{"compound": "monoclinic C9H15NO3", "space_group": "P2_1", "method": "r²SCAN+rVV10", "formation energy [eV per atom]": -0.29}
{"compound": "triclinic C6H13N15O5", "space_group": "P-1", "method": "r²SCAN+rVV10", "electrons per atom (filled shells, N 2p)": 3.4, "band centre from the valence band top (filled shells, N 2p) [eV]": -4.89}
{"compound": "tetragonal BaMgAu5Si2", "space_group": "P4/mmm", "method": "r2SCAN meta-GGA", "density [g/cm³]": 9.86}
{"compound": "monoclinic magnesium metavanadate (MgV2O6)", "space_group": "C2/m", "method": "GW (G₀W₀@r²SCAN)", "theoretical least direct gap [eV]": 4.96, "quasiparticle weight at valence top": 0.73, "quasiparticle weight at conduction bottom": 0.73}
{"compound": "MgFeSb6", "space_group": "C2/m", "method": "r²SCAN+rVV10", "sizes of spin moments (with spin-orbit coupling, Fe) [μB]": 2.25}
{"compound": "Y2Ag2GeSi", "space_group": "P-6m2", "method": "r2SCAN meta-GGA", "wavelength (dip in reflectance) [nm]": 700, "reflectance (dip in reflectance) [%]": 55}
{"compound": "ε-silver vanadium oxide", "space_group": "C2/m", "method": "r2SCAN meta-GGA", "energy above hull [meV/atom]": 4, "cohesive energy [eV/atom]": 5.39, "density [g/cm³]": 4.86}
{"compound": "cubic HfMn5", "space_group": "F-43m", "method": "r2SCAN meta-GGA", "states at Fermi level with spin-orbit coupling [per eV per atom]": 0.67, "cohesive energy with spin-orbit coupling [eV/atom]": 3.71}
{"compound": "triclinic C36H30I2P2Pd", "space_group": "P-1", "method": "HSE06 hybrid DFT", "theoretical band gap [eV]": 2.90}
{"compound": "tetragonal Fr4TlF5", "space_group": "I4", "method": "r2SCAN meta-GGA", "energy above hull [meV/atom]": 13, "density [g/cm³]": 7.14, "formation energy with spin-orbit coupling [eV/atom]": -2.563}
{"compound": "hexagonal ZrCu2Zn3", "space_group": "P6/mmm", "method": "r2SCAN meta-GGA", "quadrupole coupling size (Cu) [MHz]": 16.1, "highest NQR line (Cu) [MHz]": 8.03, "field gradient Vzz (Zn) [×10²¹ V/m²]": -2.55, "field gradient's asymmetry (Zn)": 0.95, "quadrupole coupling size (Zn) [MHz]": 7.53, "highest NQR line (Zn) [MHz]": 2.01}
{"compound": "tetragonal RaPb2BrF5", "space_group": "P4/nmm", "method": "r²SCAN shifted to the HSE06 gap", "refractive index at long wavelengths": 1.89, "electronic permittivity": 3.56, "refractive index at 589 nm": 1.93, "birefringence at long wavelengths": 0.039, "birefringence at 589 nm": 0.048, "Abbe number": 27}
{"compound": "orthorhombic CrVW2O8", "space_group": "Cmmm", "method": "r²SCAN+U", "mean spins with what they induce (Cr) [μB]": 3, "mean spins with what they induce (V) [μB]": 2, "mean spins with what they induce (W) [μB]": 1}
{"compound": "tetragonal Sn5SbTe4", "space_group": "I4/mmm", "method": "r²SCAN+rVV10", "colour CIELAB (L*)": 89, "colour CIELAB (a*)": 4, "colour CIELAB (b*)": 0.00, "colour CIELAB (C*)": 4}
{"compound": "monoclinic Sr3RhAu", "space_group": "P2_1/c", "method": "r2SCAN meta-GGA", "mean Bader charge (Sr) [e]": 1.21, "mean Bader charge (Rh) [e]": -1.95, "mean Bader charge (Au) [e]": -1.68}
{"compound": "C36 Laves phase TiCo2", "method": "r2SCAN meta-GGA", "nearest neighbours (Co–Co) [Å]": 2.33, "nearest neighbours (Ti–Co) [Å]": 2.75}
{"compound": "tetragonal Rh2PdSb", "space_group": "P4/mmm", "method": "r2SCAN meta-GGA", "states at the Fermi level [per eV per atom]": 0.81}
{"compound": "hexagonal rubidium nickel tribromide (RbNiBr3)", "space_group": "P6_3/mmc", "method": "r²SCAN+U+rVV10", "shear modulus [GPa]": 6.1, "Young's modulus [GPa]": 16.6, "Poisson ratio": 0.37, "density [g/cm³]": 4.49, "hydrostatic bulk modulus [GPa]": 21.2, "universal anisotropy index": 18}
{"compound": "monoclinic ordered Mg0.5Zn0.5S", "space_group": "Cm", "method": "r2SCAN meta-GGA", "energy above hull [meV/atom]": 28, "cohesive energy [eV/atom]": 3.57, "density [g/cm³]": 3.02}
{"compound": "trigonal NaCaNpBr6", "space_group": "P-31c", "method": "r²SCAN+U", "theoretical least direct gap [eV]": 2.85, "theoretical band gap with spin-orbit coupling [eV]": 2.71}
{"compound": "hexagonal HoV6Sn6", "space_group": "P6/mmm", "method": "r2SCAN meta-GGA", "reflectance (450 nm) [%]": 42, "reflectance (550 nm) [%]": 45, "reflectance (633 nm) [%]": 47, "reflectance (650 nm) [%]": 48}
{"compound": "triclinic Cs4TcSiS6", "space_group": "P1", "method": "r²SCAN+rVV10", "energy above hull [meV/atom]": 61, "cohesive energy [eV/atom]": 3.94, "density [g/cm³]": 3.57}
{"compound": "trigonal Li2AtBr", "space_group": "P3m1", "method": "r²SCAN with spin–orbit coupling", "valence spin splitting [meV]": 0.00, "conduction spin splitting [meV]": 0.00, "conduction spin splitting coefficient α [eV Å]": 0.08}
{"compound": "LaZn3Ga3", "space_group": "P21/m", "method": "r2SCAN meta-GGA", "reflectance (450 nm) [%]": 63, "reflectance (550 nm) [%]": 64, "reflectance (633 nm) [%]": 64, "reflectance (650 nm) [%]": 64}
{"compound": "tetragonal La2ScRh4Ga3", "space_group": "P-4m2", "method": "r2SCAN meta-GGA", "mean Bader charge (La) [e]": 1.55, "mean Bader charge (Sc) [e]": 1.48, "mean Bader charge (Rh) [e]": -1.18, "mean Bader charge (Ga) [e]": 0.04}
{"compound": "YNi4ZnGa2", "space_group": "R-3m", "method": "r2SCAN meta-GGA", "field gradient Vzz (Ga) [×10²¹ V/m²]": 6.72, "field gradient's asymmetry (Ga)": 0.00, "quadrupole coupling size (Ga) [MHz]": 27.8, "highest NQR line (Ga) [MHz]": 13.9}
{"compound": "YSF", "space_group": "P63/mmc", "method": "r2SCAN meta-GGA", "electron density of states mass [m_e]": 1.7, "effective density of conduction states at 300 K [per cm³]": 5.7e+19, "distance to the next conduction band [eV]": 0.07, "hole mass [m_e]": 0.95, "hole density of states mass [m_e]": 1.6, "effective density of valence states at 300 K [per cm³]": 5.2e+19}
{"compound": "monoclinic NiN2Se2", "space_group": "C2/m", "method": "r²SCAN+rVV10", "theoretical least direct gap [eV]": 0.82}
{"compound": "monoclinic Ba4Mg3Au2", "space_group": "C2/m", "method": "r2SCAN meta-GGA", "mean Bader basin volume (Ba) [Å³]": 38.6, "mean Bader basin volume (Mg) [Å³]": 25.8, "mean Bader basin volume (Au) [Å³]": 46.5}
{"compound": "SrMg3In9", "space_group": "C2/m", "method": "r2SCAN meta-GGA", "width of hyperbolic range [eV]": 0.00, "mean interband ε2 from 800 to 2500 nm": 72}
{"compound": "tetragonal LaFeBN", "space_group": "P4/nmm", "method": "r2SCAN meta-GGA", "resistivity times mean free path along worst axis [×10⁻¹⁶ Ω m²]": 68.8}
{"compound": "GdRu2P2", "space_group": "I4/mmm", "method": "r2SCAN meta-GGA", "electrons per atom (filled shells, Gd 5d)": 2.2, "band centre from the Fermi level (filled shells, Gd 5d) [eV]": -3.41, "electrons per atom (filled shells, Gd 4f)": 7.1, "band centre from the Fermi level (filled shells, Gd 4f) [eV]": -5.41, "electrons per atom (filled shells, Ru 4d)": 7.4, "band centre from the Fermi level (filled shells, Ru 4d) [eV]": -3.30}